With r²SCAN+rVV10, we obtain for Al adatom on free-standing DV-graphene with 4 rim C atoms exchanged for O (adsorption geometry, 70-atom sheet under periodic boundary conditions) a Φ (atom side) of 3.75 eV.

With DFT (PBEsol), we obtain for HfO2, tetragonal, S.G. P42/nmc, cation sites 12.5% Ga and 12.5% Nb (zero external stress, random alloy modelled by one Hf24Ga4Nb4O64 SQS) (remark: not checked against measurements; the tetragonal cell is distorted, and is tetragonal only on average) a shortest axis of the pseudocubic unit cell of 5.006 Å, an intermediate pseudocubic lattice constant of 5.017 Å and a longest cell edge in the pseudocubic setting of 5.254 Å.

Calculations on one H2 molecule in amorphous-phase GeS2 (lowest-energy interstitial site of one cell, centre 3.38 Å from the nearest pristine host atom, shortest contact with the host H···S 3.24 Å) with r²SCAN on r²SCAN+rVV10 geometries (remark: not checked against measurements; a learned potential made the glass) yield a solution energy E_sol (gas-phase reference, negative = bound) of -0.04 eV.

Calculations on 2,2,6,6-tetramethyl-3,5-heptanedione (enol) adsorbed on a-SiO2 (4.1 OH/nm²) (simulation cell cross-section 1.45 nm²) with transition-state theory on rev-vdW-DF2//r²SCAN+rVV10 (remark: not checked against measurements; one patch of a glass that a learned potential made; the slab has a lower form) yield an activation energy of non-dissociative desorption at 250 °C (Arrhenius) of 1.03 eV, a decadic logarithm of the molecular desorption rate constant in s⁻¹ at 150 °C of 6.2, a decadic logarithm of the molecular desorption rate constant in s⁻¹ at 250 °C of 8.6, a decadic logarithm of the molecular desorption rate constant in s⁻¹ at 350 °C of 10.2 and a decadic logarithm of the molecular desorption rate constant in s⁻¹ at 450 °C of 11.3.

Calculations on Mo((CH3)3CN)2(NH) adsorbed on Mo/N-terminated β-Mo2N(001) with optB88-vdW//rev-vdW-DF2 (remark: the same calculation in rev-vdW-DF2 missed its lab check) yield a formation energy (reference phases: Mo(s), CH4(g), NH3(g), H2(g)) of 2.42 eV.

Calculations on the reaction Me-amd* → CH3NC(CH3)NCH2* + H* on Ni/Si-terminated NiSi(111) (Me-amd: N,N'-dimethylacetamidinate) with r²SCAN+rVV10//rev-vdW-DF2 (remark: not checked against measurements) yield a surface reaction energy ΔE, each adsorbate in its own cell of -0.18 eV.

With r2SCAN meta-GGA, we obtain for Pt3Bi2Se2 in #199 (at the r2SCAN equilibrium geometry) a ballistic conductance per unit area across the (001) plane of 0.233 ×10¹⁵ S/m², a ballistic conductance per unit area across the (110) plane of 0.228 ×10¹⁵ S/m² and a ballistic conductance per unit area across the (111) plane of 0.230 ×10¹⁵ S/m².

Calculations on Y2Ni2In in #65 (unit cell chosen so that c < a < b) with r2SCAN meta-GGA yield a lattice parameter a of 3.866 Å, a b-axis lattice constant of 14.208 Å and a lattice constant c of 3.702 Å.